GaLa₅Se₄ in I4/m, No. 87, substitutional S impurity at the Se site, 1/12 substitution | BEEF-vdW | mean density of states in a window of roughly ±0.4 eV centred on EF 0.591 states/eV per atom
TaMoS3Te in P2/m, Sb substituting for Mo, 1 in 4 | r²SCAN+D3(BJ) | mean density of states in a window of roughly ±0.4 eV centred on EF 0.418 states/eV per atom
AlB2-type ZrB₂ in P6/mmm, No. 191, substitutional Cu impurity at the Zr site, 25% Cu substitution | DFT-LDA | mean density of states in a window of roughly ±0.4 eV centred on EF 0.259 states/eV per atom
Al₂BaSi₂ in I4/mmm, No. 139 | DFT (PBEsol) | mean density of states in a window of roughly ±0.4 eV centred on EF 0.266 states/eV per atom
In3SbTe6 in Pm | r²SCAN+D3(BJ) | mean density of states in a window of roughly ±0.4 eV centred on EF 0.244 states/eV per atom | ΔE_mix vs. R-3m In₂Te₃ and R-3m Sb₂Te₃ -10.29 meV/atom
Zr₃Hf₂Sb₃ in P6₃/mcm, No. 193 | MS1 | mean density of states in a window of roughly ±0.4 eV centred on EF 0.813 states/eV per atom
Zn₂Cu₄Ca in I4/mmm, No. 139 | SCAN | mean density of states in a window of roughly ±0.4 eV centred on EF 0.344 states/eV per atom
Sc6ZrS8 in Fm-3m | MVS | mean density of states in a window of roughly ±0.4 eV centred on EF 0.475 states/eV per atom